{"formula": "zinc-blende GaAs", "sg": "F-43m", "case": "interstitial Fe, charge +1, spin 3/2, about C3v symmetry, nucleus: As with 4 Ga at 2.47 to 2.49 Å and 1 Fe at 2.88 Å, 2.88 Å from the atom with the most spin, mean of 3 alike", "xc": "PBEsol on HSE06 geometries", "remark": "the isotropic part lacks core polarization; in a test radical the isotropic part was over 25% off the all-electron value", "isotropic part of the ⁷⁵As hyperfine interaction [MHz]": 27.8, "⁷⁵As anisotropic HFCC (A∥ − A_iso)/2 [MHz]": -2.22}